* amorphous SiO2 with 4.1 OH per nm², reaction O-H* + Si2H6 → O-SiH3* + SiH4, 1.45 nm² cell: HSE06-D3(BJ)//r2SCAN+rVV10 (remark: r2SCAN+rVV10 missed its lab check on barriers; a higher saddle may lie on the way; an unconfirmed saddle; one patch of a glass that a learned potential made; the slab has a lower form) activation barrier (from the adsorbed state) 1.91 eV, transition-state energy (relative to the separated reactants) 1.25 eV
* stepped Si(001)-(2×1) with rebonded SB steps, H-terminated except at the reaction site, reaction SiH3CH3(g) → SiH3* + CH3* (dissociative adsorption) at two neighbouring rebonded atoms at a step's foot (bare Si and bare Si), A = 4.73 nm² per surface cell: RPBE//r2SCAN+rVV10 (remark: r2SCAN+rVV10 missed its lab check on barriers) activation barrier (from the adsorbed state) 0.93 eV, transition-state energy (relative to the separated reactants) 1.11 eV, reverse barrier 3.10 eV, overall barrier (largest rise from any state to a later one) 1.11 eV
* clean GaAs(001)(2×4)-β2, reaction H2(g) → H* + H* (dissociative adsorption) at the two atoms of one dimer (bare As and bare As), dimer in the top layer, surface cell of 2.55 nm²: HSE06-D3(BJ)//r2SCAN+rVV10 (remark: r2SCAN+rVV10 missed its lab check on barriers) activation barrier (from the adsorbed state) 2.66 eV, transition-state energy (relative to the separated reactants) 2.54 eV, reverse barrier 1.55 eV, overall barrier (largest rise from any state to a later one) 2.66 eV
* otherwise H-covered Si(001)-2×1, reaction SiCl3* + H* → SiCl2* + HCl(g) (elimination from an adsorbed fragment; the group's Cl leaves with the other site's H, and its Si atom bonds to that site) at the two atoms of one dimer (Ge-SiCl3 and Ge-H), 2.36 nm² cell: ωB97M-V//r2SCAN+rVV10 with a CCSD(T) cluster correction (remark: not checked against measurements) activation barrier 3.17 eV, reverse barrier (from the adsorbed products) 1.20 eV
* β-Si₃N₄(0001) surface with 6.0 NH₂/nm² and 6.0 NH/nm², reaction N-HfCl3* + N2H4 → N-HfCl2(NHNH2)* + HCl (co-reactant's ligand exchange; following N-H* + HfCl4 → N-HfCl3* + HCl; the grafted Hf is bonded to one N and three NH2 of the surface), A = 1.50 nm² per surface cell: r2SCAN+rVV10 (remark: this method missed its lab check on barriers; a higher saddle may lie on the way) activation barrier (from an intermediate) 1.21 eV, transition-state energy (relative to the separated reactants) 0.45 eV, reverse barrier (from an intermediate) 1.14 eV, overall barrier (largest rise from any state to a later one, desorption included) 1.68 eV